Simulation summary

DD-RSH-CAM gives substitutional cadmium on the germanium site (Cd$_{Ge}$) in α-germanium telluride (space group R3m, rhombohedral) a distance from the Cd atom to its nearest neighbour, Te (charge 0) of 2.91 Å and a displacement of the Cd atom from the lattice site (charge 0) of 0.05 Å.